With hybrid DFT (HSE06), we obtain for Rh_Al in cubic ordered Ga0.875Al0.125As (No. 216) (ordered phase of the alloy) (remark: spin-orbit coupling matters here, and is left out; less sure for a partly filled d or f shell; a lower state may be missing) a transition level ε(+/0) measured from the VBM of 0.50 eV, a donor ionization energy (+/0) of 0.98 eV, an acceptor ionization energy (0/-) of 0.75 eV and a transition level ε(0/-) measured down from the CBM of 0.73 eV.
With DFT (PBEsol), we obtain for a single lead atom on the (111) face of silver (remark: the same calculation in r2SCAN+rVV10 missed its lab check on metal adatoms) a ΔE_ads from the free atom (negative = exothermic) of -3.025 eV.